Simulation summary

MgCu2SiS2Se2 (No. 42) by N12-SX -> calculated band gap 2.56 eV